Simulation summary

| Crystal | Space group | Functional | ΔH$_f$ [eV per atom] |
|---|---|---|---|
| hafnium oxysulfide (HfOS) | #198 | rev-vdW-DF2 | -2.68 |
| Na$_4$AuPb | #69 | r2SCAN | -0.27 |